RaSrSTe in #160, keeping the BaSrSTe lattice
functional: DFT-r2SCAN
elastic modulus C13: 35.10 GPa
elastic modulus C33: 68.41 GPa
elastic modulus C44: 35.61 GPa
ν_H: 0.276
longitudinal wave speed c_L in a polycrystal: 3.716 km s⁻¹
transverse elastic wave velocity in the polycrystal: 2.069 km s⁻¹

LiGaMn2O6 in #146, ferromagnetic configuration
functional: SCAN
remark: doubtful: it includes the strain energy of another functional's geometry
formation enthalpy: -2.11 eV/atom

Y4Ir7Si6 in #229
functional: PET-OMAD-S (machine-learned potential)
remark: without LO-TO splitting
highest optical phonon frequency at Γ: 380 1/cm

Mn2Co2Al7 in C2/m
functional: DFT-r2SCAN
volume per atom: 13.6 Å3/atom

Ti3Ni13 in #187
functional: EAM (force field)
elastic modulus C44: 48.46 GPa
ν_H: 0.320
longitudinal wave speed c_L in a polycrystal: 5.387 km s⁻¹
transverse elastic wave velocity in the polycrystal: 2.773 km s⁻¹
Debye temperature Θ_D from the average sound velocity: 404.9 K

C2N4O4Se3 in #15, keeping the C2N4O4S3 lattice
functional: r²SCAN+D3(BJ)
effective mass of electrons: 1.90 m₀

Tl2RuCl2Br4 in #12, -0.75% biaxial strain parallel to (010)
functional: SOGGA
net spin moment: 0.22 μ_B/atom

Ag2FeCuAs2O8 in #81
functional: PET-OMat-S (machine-learned potential)
remark: doubtful: it relaxed to a cell whose proportions differ from the given one's by over 8%
volume per atom: 15.2 Å3/atom

Sr2SnTe3 in #164, keeping the Ca2SnTe3 lattice
functional: DFT-r2SCAN
elastic modulus C33: 78.17 GPa
elastic modulus C44: 48.02 GPa
ν_H: 0.289
longitudinal wave speed c_L in a polycrystal: 4.019 km s⁻¹
transverse elastic wave velocity in the polycrystal: 2.188 km s⁻¹
Debye temperature Θ_D from the average sound velocity: 227.1 K

Sc3Cu4 in #139, under biaxial strain of +1.6% in the (001) plane, other dimensions fixed
functional: SevenNet-0 (machine-learned potential)
E_strain: 5.474 meV/atom
direction-averaged in-plane stress σ_ip (positive for tension): 3.205 GPa

PbZn6S7 in #160, keeping the CdZn6S7 lattice
functional: DFT-r2SCAN
effective mass of electrons: 1.08 m₀

HfS2 in Pa-3
functional: DFT-r2SCAN
calculated minimum direct band gap: 0.982 eV